DFT results

| Formula | Space group | System | Theory | Remark | Result |
|---|---|---|---|---|---|
| gas-phase reaction MoO2Br2 + cyclo[NHSiH2NHSiH2] → MoO(cyclo[NSiH2NHSiH2])(OH)Br2 | - | second reactant: a molecular model of a silazane ring of two Si; surface modeled: silicon nitride | transition-state theory with Eckart tunneling on ωB97M-V//ωB97X-D3(BJ) | not checked against measurements; a structure keeps a stray imaginary mode | log10 of the fraction of collisions leading to reaction at 100 °C (high-pressure limit) -19.7; log10 of the fraction of collisions leading to reaction at 200 °C (high-pressure limit) -16.9; log10 of the fraction of collisions leading to reaction at 300 °C (high-pressure limit) -15.0; log10 of the fraction of collisions leading to reaction at 400 °C (high-pressure limit) -13.7 |
| MoF6 on the 0.25 ML hcp-O (2×2) precovered Ru(0001) surface | - | intact molecule, surface coverage 0.99 nm^-2 | r²SCAN+rVV10 | partly dissociated, with a bond stretched by over 18% | energy cost of deforming the surface to its adsorbed geometry 0.25 eV; energy cost of distorting the adsorbate from its free geometry to its adsorbed geometry 4.34 eV; interaction energy (E_int) of the distorted fragments, adsorbate and surface -5.87 eV; change in nonlocal dispersion energy on adsorption -0.60 eV |
| stepped Mo(321) with one Mo atom at a depth of 0.7 Å replaced by Ti | - | - | r²SCAN+rVV10 on rescaled rev-vdW-DF2 geometries | the same calculation in rev-vdW-DF2 missed its lab check on pure metals | reaction energy ΔE for host + Ti(s) → Ti-substituted host + Mo(s) -1.00 eV; segregation energy ΔE_seg referenced to a like site 4.0 Å beneath the surface (negative values favour this site) -0.13 eV |
| single Au atom on free-standing monolayer 1H-MoS2 with a single Mo vacancy | - | adsorption site, 80-atom periodic sheet | HSE06+rVV10 on r²SCAN+rVV10 geometries | - | HOMO energy referenced to vacuum at the atom-bearing face -5.91 eV; E_LUMO − E_vac (atom side) -4.95 eV |
| amorphous indium-gallium oxide (1:5 In:Ga) | - | Ga atom (neighbours O at 1.82, 1.83, 1.85 and 1.92 Å; nearest metal Ga at 2.80 Å; 2.62 Å from the defect) at interstitial H (charge +1; as a hydroxyl; nearest metals Ga at 2.4 Å, Ga at 2.6 Å, In at 2.7 Å, Ga at 2.9 Å and Ga at 3.6 Å) | LAK on r²SCAN geometries | such values missed their lab check; a learned potential made the glass | ⁷¹Ga C_Q 20.2 MHz; electric field gradient asymmetry parameter 0.42 |
| Al | Fm-3m | free-standing 2.99 nm thick (100) film, 15 atomic layers | r²SCAN | not checked against measurements | energy ΔE above the bulk crystalline phase (T = 0 K) 0.071 eV/atom; excess energy per unit nominal surface area at 0 K 1.07 J m⁻² |
| β-Ga2O3 | C2/m | N on O's site next to a vacancy of O, charge 0, spin 1/2, on the O site with 3 Ga at a mean 1.91 Å and the O site with 4 Ga at a mean 2.01 Å, about Cs symmetry, nucleus: O with 3 Ga at 1.84 to 1.95 Å, 1.85 Å from the atom with the most spin, mean of 2 alike | HSE | this charge is never the stable one | ¹⁷O Fermi contact term -51.5 MHz; ¹⁷O axial hyperfine parameter b with A∥ = a + 2b -10.2 MHz; oxygen-17 quadrupole coupling constant (QCC) 6.70 MHz; asymmetry parameter η 0.15; ∫(ρ↑ − ρ↓) dV over the atom's Voronoi cell 0.063 electrons; spin-up minus spin-down s occupation in the atom's PAW sphere 0.006 electrons |
| β-Ga2O3 (C2/m) with Zr on 2.5% of the Ga sites (9.5×10²⁰ cm⁻³) | - | periodic array of neutral dopants, site beside 6 O, at the undoped r2SCAN lattice, no spin-orbit coupling | r²SCAN | not checked against measurements | height of the Fermi level above the conduction band bottom in the undoped crystal with the same free-electron density and a uniform neutralising background 1.046 eV |
| InP | - | iridium-for-indium substitution (Ir_In), total spin moment of 0 μB in the +2 charge state and 1 μB in the +1 charge state | HISS | such values missed their lab check | vertical emission energy for radiative electron capture at charge state +2 1.16 eV; vertical electron photoionization energy of the defect in charge state +1 1.59 eV; E_em^vert (h⁺ capture, initial q = +1) 0.14 eV; Franck-Condon photoionization energy for hole release from charge +2 0.57 eV |
| hexagonal Co | P6_3/mmc, no. 194 | cleavage along a (0001) plane doped with Sn at Co sites, 4.78 Sn atoms/nm² (1 per 4 primitive surface cells), charge-neutral supercell, cleaved between atomic layers 1.98 Å apart | r²SCAN+rVV10 on rescaled PBEsol geometries | the same calculation in PBEsol missed its lab check | relaxed ΔW_sep per Sn atom (bulk-to-surface E_seg, negative if embrittling) -2.37 eV; change in relaxed work of separation ΔW_sep/W_sep,0 relative to the pure crystal -35.4 % |
| Si₂Ge≡Si• centre near the HfO2/SiO2/Si0.75Ge0.25(001) interface, Si0.75Ge0.25 pseudomorphically strained to Si | - | 0.4 Å into the Si0.75Ge0.25 from interface 1, the upper (001) face of Si0.75Ge0.25 against SiO2, total charge 0, reaction: Si• + H2 → Si-H + H | LC-ωPBE + transition-state theory with a kT/h prefactor | one path at one site in one model; the released atom ends up bonded, not free; the same calculation in HSE06 missed its lab check | log10 k_f (k_f in s⁻¹, ZPE-corrected) at 125 °C -0.5; log10 k_f (k_f in s⁻¹, ZPE-corrected) at 400 °C 5.2 |
| amorphous mixed oxide of indium, gallium and zinc in the atomic proportions 2:1:3 | - | In atom (bonded to 5 O; 3.95 Å from the defect) at an O vacancy (charge +2; the missing O was bonded to 1 In, 1 Ga and 2 Zn; nearest metals Zn at 1.8 Å, In at 2.1 Å, Zn at 2.5 Å, Ga at 2.7 Å and Zn at 3.1 Å) | LAK on r²SCAN geometries | such values missed their lab check, which had only other elements; a learned potential made the glass; includes a lasting rearrangement of the glass | C_Q (e²qQ/h) of ¹¹⁵In -107 MHz |